Computed values

Ca$_3$Ga$_3$Si$_2$TaO$_{14}$ [#150], S$_{\mathrm{O}}$ (next to 1 Ga and 1 Ta), 1 in 28 by HSE => calculated widest gap near the Fermi level 4.646 eV, calculated gap between filled and empty levels 4.646 eV
Pb$_4$S$_3$Se [#47], Te$_{\mathrm{Se}}$, 1 in 4 by v2-sregTM => calculated widest gap near the Fermi level 0.502 eV, calculated gap between filled and empty levels 0.502 eV
Cd$_6$SSe$_4$Te [#8], neutral V$_{\mathrm{Cd}}$ (site 2 of 6), 36-atom cell by r²SCAN => calculated widest gap near the Fermi level 1.114 eV, calculated gap between filled and empty levels 0.000 eV
TaNbV2O10 [P1], neutral O vacancy (site 8 of 10), 28-atom cell by GGA-PBEsol (remark: doubtful: it relaxed to a cell whose proportions differ from the given one's by over 8%) => calculated widest gap near the Fermi level 1.360 eV, calculated gap between filled and empty levels 0.000 eV
AgRhF4 [Cmmm], Pd substituting for Rh, 25% Pd by HSE (remark: doubtful) => calculated widest gap near the Fermi level 1.022 eV
Li$_4$BaAs$_2$ [#166], Si$_{\mathrm{As}}$, 1 in 14 by N12 => calculated widest gap near the Fermi level 0.285 eV, calculated gap between filled and empty levels 0.000 eV
CdZn$_5$SSe$_5$ [#156] by HSE => calculated widest gap near the Fermi level 2.287 eV, calculated gap between filled and empty levels 2.287 eV
MgLa2HfO6 [P21/c] by vdW-DF3-opt1 => calculated widest gap near the Fermi level 4.600 eV, calculated gap between filled and empty levels 4.600 eV